Simulation summary

## Ta<sub>3</sub>Nb<sub>3</sub>S<sub>4</sub> (space group Amm2, no. 38)
r²SCAN+D3(BJ) results
maximum phonon frequency at Γ (simulation cell): 335.8 cm⁻¹
ΔE<sub>mix</sub> vs. I4/mmm Nb<sub>3</sub>S<sub>2</sub> and I4/mmm Ta<sub>3</sub>S<sub>2</sub>: 12.16 meV per atom

## SrTiF<sub>5</sub> (space group C2/c, no. 15)
PBEsol results
cell volume per atom: 16.3 A^3/atom